When the transition state for diffusion of S into the Si-terminated MnP-type RhSi(011) surface (axes b < a < c, 1.3 S atoms/nm², between its most stable site on the surface and that up to 2.15 Å deep) is calculated with rev-vdW-DF2 (remark: the saddle leads to a state with a displaced host atom), the z(S) − z(top atoms of clean surface) is -2.03 Å, the nearest S–Si separation is 2.11 Å, the nearest S–Rh separation is 2.24 Å and the AIM atomic charge q_S is -0.79 e.
We ran rev-vdW-DF2 on the sulfur atom adsorbed on the (110) surface of tantalum (1.6 S atoms/nm², most stable site) and found that its z(S) − z(top atoms of clean surface) is 1.70 Å, its nearest S–Ta separation is 2.43 Å and its AIM atomic charge q_S is -1.00 e.